{"compound": "Sr₃Fe₂O₅", "space_group": "Immm, No. 71", "method": "GGA-PBEsol", "longest distance from Fe to its first shell of neighbours [Å]": 1.911}
{"compound": "NaLiBi₂O₆", "space_group": "R3, No. 146", "method": "GGA-PBEsol", "density [g/cm³]": 7.151, "mean distance to the nearest neighbour [Å]": 2.116, "lattice constant a [Å]": 5.530, "lattice constant c [Å]": 14.31, "mean distance from the Bi site to its 6 nearest neighbours [Å]": 2.134}
{"compound": "Al₃P₂As", "space_group": "P3m1, No. 156", "method": "GGA-PBE", "theoretical band gap [eV]": 1.5}
{"compound": "W5Co", "space_group": "Cmmm", "system": "at 5 GPa", "method": "r²SCAN+rVV10", "theoretical band gap [eV]": 0.0}
{"compound": "SiSn", "space_group": "P63mc", "method": "GGA-PBEsol", "lattice constant a [Å]": 4.225, "lattice constant c [Å]": 6.964, "density [g/cm³]": 4.529, "mean distance to the nearest neighbour [Å]": 2.592}
{"compound": "W4N3", "space_group": "I4/mmm", "method": "GGA-PBE", "remark": "doubtful: it includes the strain energy of another functional's geometry", "formation energy [eV per atom]": 0.1}
{"compound": "GaAlBN₃", "space_group": "P3m1, No. 156", "system": "pressurized to 12 GPa", "method": "r²SCAN", "lattice constant a [Å]": 2.916, "lattice constant c [Å]": 7.200, "density [g/cm³]": 4.682, "mean distance to the nearest neighbour [Å]": 1.709, "shortest distance from B to its first shell of neighbours [Å]": 1.499, "longest distance from B to its first shell of neighbours [Å]": 1.499}
{"compound": "BaCaMg4P4", "space_group": "P2/m", "system": "+2% biaxial strain in the (100) plane", "method": "r²SCAN", "longest distance from Ba to its first shell of neighbours [Å]": 3.232, "strain normal to the (100) plane [%]": -1.087}